Computed values

amorphous InGaZnO4 (cooled at 3 K/ps), O vacancy (charge +1; the missing O was bonded to 2 Ga and 2 Zn; nearest metals Ga at 1.8 Å, Zn at 2.0 Å, Zn at 2.3 Å, Ga at 2.4 Å and Ga at 3.6 Å); r2SCAN (remark: not checked against measurements; a learned potential made the glass; this form is never the stable one in HSE06); standard deviation of the complete electron paramagnetic resonance line shape from hyperfine coupling to indium, gallium and hydrogen nuclei 53.5 mT; overall ESR hyperfine broadening from In, Ga and H nuclei (standard deviation σ, single dominant nucleus excluded) 6.5 mT; unpaired-spin participation ratio relative to the cell size (about 170 atoms) 0.050